We ran HSE06 ΔSCF on r²SCAN+rVV10 geometries on a surface Ge atom (bonded to 3 Ge, and to Cl of the adsorbate; 0.6 Å below the adsorbate-free surface's top heavy atom) beside intact adsorbed TiCl4 on bare Ge(100) slab with p(2×2) dimer buckling (coverage 0.78 per nm²) (remark: its lab check passed, but had no case like this; a 3p hole stands in for the 3d one) and found that its E$_B$(Ge 3d5/2) (adsorbate-free surface E$_{vac}$ = 0, calibrated to one experimental line) is 34.32 eV and its Ge 3d5/2 CLS relative to the substrate component is 0.50 eV.